DFT results

HSE run on cubic diamond (carbon), nitrogen–oxygen defect pair (N_{C}–O_{C}), charge 0, spin 1/2, about Cs symmetry, nucleus: N with 3 C at 1.44 to 1.46 Å, part of the defect, 2.98 Å from the atom with the most spin finished: principal ¹⁴N hyperfine value (smallest in size) = 2.76 MHz, principal ¹⁴N hyperfine value (middle in size) = 2.79 MHz, principal ¹⁴N hyperfine value (largest in size) = 4.08 MHz, core-polarization part of the isotropic ¹⁴N hyperfine coupling = -0.19 MHz
HSE06 on r2SCAN+rVV10 geometries run on polar orthorhombic (Pca21) Hf0.5Zr0.5O2 with Ba on 3.12% of the cation sites and compensating vacancies on 1.56% of the O sites, clamped to the polar phase's (111) plane at -2% biaxial strain, in its own lowest orientation, one quasi-random Zr16Hf15BaO63 cell (remark: not checked against measurements) finished: highest filled level relative to the polar Pca21 film's (aligned at the anions) = 0.00 eV, lowest empty level relative to the polar Pca21 film's (aligned at the anions) = 0.00 eV
r2SCAN+rVV10 run on 2D GeS (monolayer, SnS prototype), at -1% biaxial strain, in a form that is relaxed from a start with the two planes slid opposite ways, and the metals close together between the chalcogens, on the polar form's lattice (remark: not checked against measurements; the gap closes away from the polar form, so it's sensitive to the k-mesh) finished: energy relative to the polar form = 63.32 meV per 4-atom cell
HSE run on wurtzite gallium(III) nitride (P63mc, hexagonal), indium–vacancy defect pair (In_{Ga}–Vac_{Ga}), charge 0, spin 3/2, about Cs symmetry, nucleus: Ga with 4 N at 1.93 to 1.94 Å, 1.94 Å from the atom with the most spin (remark: the isotropic part lacks core polarization) finished: isotropic ⁶⁹Ga hyperfine coupling a = -32.2 MHz, axial ⁶⁹Ga hyperfine coupling b (A∥ = a + 2b) = 1.10 MHz